Computed values

Crystal  Symmetry  Case  Functional  Electronic density of states at the Fermi energy, N(EF) [states/(eV atom)]
nickel monoaluminide (NiAl)  Pm-3m  tantalum atoms randomly occupying aluminum lattice sites, starting from ferromagnetic order, with defects on 24% of aluminum positions, or 11.8 out of 100 sites in the crystal  DFT-PBEsol  0.56